Simulation summary

Task: estimate the r2SCAN+rVV10 result for the etch step (*Si)3Si(OH) + HCl(g) → (*Si)3SiCl + H2O(g) (HCl replacing OH) on OH-functionalized silicon (111) with a single Si-OH bond at each outermost atom (A_cell = 1.15 nm²).
Answer: post-reaction outward dipole of the simulation cell minus that of the pre-reaction surface (any gas-phase product excluded) -0.15 e Å

Task: estimate the r2SCAN+rVV10 result for the etch step (*O)2SiF2 + HF(g) + NH3(g) → (*O)SiF3 + *OH + NH3(g) (HF breaking the Si-O back bond, with NH3 as the proton's relay) on (0001)-oriented α-quartz (SiO₂) with surface fluorine at an areal density of 9.7 atoms/nm² (A_cell = 1.44 nm²).
Answer: post-reaction outward dipole of the simulation cell minus that of the pre-reaction surface (any gas-phase product excluded) -0.04 e Å

Q: What does r2SCAN+rVV10 give for the reaction GeH3SiH3(g) + H* → GeH3* + SiH4(g) (exchange with a surface group; the molecule's Ge atom gives one of its own H atoms to the leaving group, and takes the surface's) at a surface Ge atom next to Ge on H-saturated Si(001)-(2×1) surface (A_cell = 2.36 nm²)?
A: The difference in surface-normal dipole per cell, reacted surface without any gaseous product minus the step's starting surface (positive towards the vacuum) is 0.02 e Å.

Task: estimate the r2SCAN+rVV10 result for the etch step (*N)SiF3 + HF(g) + H2O(g) → *NH + H2O(g) + SiF4(g) (HF breaking the last Si-N back bond, with H2O as the proton's relay; once the site has reacted with 2 HF) on β-Si₃N₄(0001) with a mixed termination of 6.0 OH nm⁻² and 6.0 NH nm⁻² (A_cell = 1.50 nm²) (remark: the surface is metastable, as it has a lower form).
Answer: post-reaction outward dipole of the simulation cell minus that of the pre-reaction surface (any gas-phase product excluded) 0.04 e Å